Computed values

## α-quartz silicon dioxide (space group P3<sub>2</sub>21), K<sub>i</sub>, charge 0, spin 1/2, about C1 symmetry, nucleus: O with 2 Si at 1.59 to 1.72 Å and 1 K at 2.46 Å, 1.72 Å from the atom with the most spin
DFT-HSE06 results
remark: this charge is never the stable one
¹⁷O A<sub>iso</sub>: -25.1 MHz
electron–nuclear dipolar coupling constant T for ¹⁷O (A∥ = A<sub>iso</sub> + 2T): -2.58 MHz
¹⁷O quadrupolar coupling constant C<sub>Q</sub>: -5.88 MHz
EFG asymmetry parameter η: 0.44
net spin within the atom's Voronoi cell: 0.021 electrons
PAW-sphere s spin population of the atom: 0.003 electrons

## zinc-blende GeSi (space group F-43m), interstitial C, ordered model, charge +1, 1 unpaired electron, no free-carrier scattering, 1e20 defects/cm³
PBEsol (partly with r²SCAN force constants) + T-matrix and Boltzmann transport results
remark: the same calculation in r2SCAN missed its lab check on dopants that give free carriers; leaves out scattering by the defect's spin or reorientation; from a small supercell, whose images affect the defect strongly; the real, disordered material conducts heat much less well
mean phonon-defect scattering rate at 0.5 THz (force-constant perturbation only): 0.058 ns⁻¹
mean phonon-defect scattering rate at 1 THz (force-constant perturbation only): 1.3 ns⁻¹
mean phonon-defect scattering rate at 1.5 THz (force-constant perturbation only): 28 ns⁻¹
mean phonon-defect scattering rate at 2 THz (force-constant perturbation only): 89 ns⁻¹
mean phonon-defect scattering rate at 3 THz (force-constant perturbation only): 66 ns⁻¹
mean phonon-defect scattering rate at 4 THz (force-constant perturbation only): 60 ns⁻¹

## O-deficient, Gd-doped monoclinic ZrO<sub>2</sub> (P21/c), 12.5% of cation sites holding Gd and 3.12% of O sites empty for charge neutrality, +2% biaxial strain relative to the polar phase's (001) plane, lowest-energy orientation for this phase, one Zr<sub>28</sub>Gd<sub>4</sub>O<sub>62</sub> SQS cell
HSE06 on r²SCAN+rVV10 geometries results
remark: not checked against measurements; a more distorted form of the stress-free polar phase is lower; 4f levels left out
offset of the highest occupied level from that of the polar Pca2_1 film, aligned at the anions: -0.03 eV
E<sub>CBM</sub> − E<sub>CBM</sub>(polar Pca21 film), aligned at the anions: 0.10 eV

## Ru(0001)-p(2×2)-O (θ = 1/4, hcp sites), F atom (bonded to C, and to Ru of the surface) of intact adsorbed CF2, at a coverage of 0.99/nm²
RPBE ΔSCF on r²SCAN+rVV10 geometries results
remark: its lab check passed, but had no case like this; at best metastable, as a reacted form is lower
BE(F 1s) relative to the Fermi edge with single-line experimental calibration: 685.39 eV

## bare GaN (10-10) substrate, surface Ga atom (bonded to 4 N, and to Al of the adsorbate; 1.1 Å below the adsorbate-free surface's top heavy atom) beside reacted AlMe2Cl (split into CH3AlCl (on Ga and N) and CH3 (on Ga)), at a coverage of 1.01/nm²
HSE06 ΔSCF on r²SCAN+rVV10 geometries results
remark: its lab check passed, but had no case like this; other products may be lower
Ga 2p3/2 relative binding energy (substrate line set to zero): 0.25 eV

## zinc-blende InP (space group F-43m), interstitial Al, charge +2, 1 unpaired electron, no free-carrier scattering
r²SCAN + T-matrix and Boltzmann transport results
remark: this method missed its lab check on dopants that give free carriers; the defect's scattering is probably a little low; leaves out scattering by the defect's spin or reorientation
defect density threshold for 10% suppression of κ<sub>ph</sub> at room temperature: 3.7e+18 cm^-3
defect density threshold for 50% suppression of κ<sub>ph</sub> at room temperature: 5.5e+19 cm^-3

## aqueous-phase reaction in which the ClO⁻ anion oxidizes the Si-H bond of a Si(SiH<sub>3</sub>)(OH)<sub>2</sub>-H cluster used to model silicon, 3 more waters included explicitly, 1 mol dm⁻³ etchant, oxidation proceeds stepwise
ωB97M-V/SMD//B3LYP-D4 results
remark: this method missed its lab check; only the oxidant's O transfer was searched, and its Cl transfer may be much faster
ΔG‡ at 25 °C (maximum rise in G from the reactants or any prior minimum): 67.0 kJ mol⁻¹
log10(k<sub>Eyring</sub>/s⁻¹) per bond at 25 °C with 1 mol/L etchant: 1.1
dilute-limit log k at 25 °C (k = second-order Eyring rate constant per bond in M⁻¹ s⁻¹): 1.1

## substrate-free Hf<sub>0.5</sub>Zr<sub>0.5</sub>O<sub>2</sub> film 8 cation layers thick, cut parallel to the (011) plane of the monoclinic P21/c crystal, layered Hf/Zr ordering, 1 adsorbed NH<sub>3</sub> per face, 38 Å² surface cell
PBEsol on r²SCAN+rVV10 geometries results
remark: not checked against measurements; sensitive to the arrangement of H
absolute vacuum-level difference between the two surfaces: 0.04 eV